Formula	Space group	Case	Functional	Remark	eQV_zz/h at the ¹⁷O nucleus [MHz]	net unpaired spin inside the atomic Voronoi polyhedron [electrons]
α-Al₂O₃	No. 167	substitutional nitrogen impurity at the oxygen site, charge 0, spin 1/2, about C2 symmetry, nucleus: O with 4 Al at 1.85 to 1.98 Å, 2.73 Å from the atom with the most spin, mean of 2 alike	r2SCAN on HSE06 geometries	-	2.36	0.013
rutile GeO₂	-	vacancy on the germanium sublattice, charge -1, spin 1/2, about Cs symmetry, nucleus: O with 1 O at 1.33 Å and 2 Ge at 1.93 to 2.03 Å, 1.33 Å from the atom with the most spin	r2SCAN on HSE06 geometries	the state is in doubt	-12.6	0.159
m-HfO₂	-	substitutional gold impurity at the hafnium site, charge 0, spin 1/2, about C1 symmetry, nucleus: O with 2 Hf at 2.07 to 2.10 Å and 1 O at 2.36 Å, with the most spin	r2SCAN on HSE06 geometries	this charge is never the stable one	-12.0	0.722
bixbyite In₂O₃	No. 206	substitutional zinc impurity at the indium site, charge +1, spin 1, on the In site with 6 O at a mean 2.19 Å, about C2 symmetry, nucleus: O with 4 In at 2.14 to 2.29 Å, 2.66 Å from the atom with the most spin, mean of 2 alike	r2SCAN on HSE06 geometries	a lower, rearranged state exists	-1.55	0.131